Calculations on a vacant O site near the boundary between a nitrided SiO2 film and the polar faces of the 4H polytype of SiC (2.0 Å into the amorphous SiO2 from interface 1, the Si face, (0001), of 4H-SiC against nitrided SiO2, at a site bonded to 2 Si) with TASK (remark: one site in one model; shallow levels aren't counted; probably a metastable form) yield a stable charge with the Fermi level at the VBM of 4H-SiC of 2 e.